Within r2SCAN meta-GGA, Cd4Zn2Se5Te in P3m1 (at 1 GPa) is found to have a change in volume of -1.841 %.